Computed values

zinc adatom on the (110) surface of molybdenum
functional: RPBE//rev-vdW-DF2
remark: the same calculation in rev-vdW-DF2 missed its lab check on binding energies
harmonic free energy of adsorption at 10 Pa and 200 °C: -0.16 eV
harmonic free energy of adsorption at 10 Pa and 300 °C: 0.04 eV
harmonic free energy of adsorption at 10 Pa and 400 °C: 0.23 eV